Ga1 In2 N3 (Cc) by r2SCAN -> crystallographic density Dx 6.697 g/cm³, mean distance to the closest neighbouring atom 2.024 Å, unit-cell parameter a 5.912 Å, lattice parameter b 10.29 Å, c 5.889 Å, angle β between the conventional lattice vectors a and c 109.0 degrees
Ag1 Pd4 Sn1 (C2/m), (100) slab, 8.4-Å-thick slab by HSE06 -> average DOS within approximately ±0.2 eV of the Fermi level 0.298 states/eV per atom